Computed values

At the r²SCAN+rVV10 level, hexagonal KF in P63/mmc shows a magnetic moment of 0.0 μB per atom.
According to DFT (r2SCAN), tetragonal Ba3Y2O5Cl2 in I4/mmm has a bulk modulus of 72 GPa.
According to hybrid DFT (HSE06), monoclinic Ag4MnRu3(SO4)8 in C2/m has a calculated band gap of 0.2 eV.
According to a fit to the RPA's screening (on r²SCAN's bands), monoclinic BiAl5Si2Te4 in C2/m has an inverse range of the screening of 1.13 Å⁻¹.
According to hybrid DFT (HSE06), orthorhombic Na2Ta2WS6 in Cmc21 has a calculated least direct gap of 1.65 eV.
According to DFT (r2SCAN), cubic PtZnSi in F-43m has a bulk modulus of 153 GPa.
According to DFT (r2SCAN), Hf4Hg3TlN2 in P-3m1 has a formation energy of -0.8 eV per atom.
According to DFT (r2SCAN), a (102)-oriented tetragonal CuAgAu2 surface in P4/mmm has a work function of 4.8 eV.
According to DFT (r2SCAN), rhombohedral LaBO3 in R-3c has a magnetic moment of 0.0 μB per atom.
At the DFT (r2SCAN) level, BaCuGa in P213 shows a bulk modulus of 46 GPa.
At the G0W0@HSE06 with spin-orbit coupling level, monoclinic CaHg3Cd3O6(OH)Cl in C2/m (start: HSE06) shows a calculated band gap of 3.0 eV.
At the DFT (r2SCAN) level, orthorhombic TaSiAs in Pnma shows a magnetic moment of 0.0 μB per atom.
According to r²SCAN+rVV10, tetragonal Ba3Mg4Ag2 in I4/mcm has a density of 3.97 g/cm³, a cohesive energy of 2.22 eV/atom and a states at Fermi level of 0.905 per eV per atom.
According to G0W0@r²SCAN, orthorhombic Cd2Zn2PSeSBr in P2221 (start: r²SCAN) has a least direct gap by G0W0 from r2SCAN of 2.28 eV and an excess of the least direct gap over the band gap by G0W0 from r2SCAN of 0.00 eV.
According to DFT (r2SCAN), orthorhombic ThRu2Be2 in Fddd has a volume of 16 Å³ per atom.
According to DFT (r2SCAN), D022 TaNi3 in I4/mmm has a mean energy of a set of vacancies of 1.86 eV.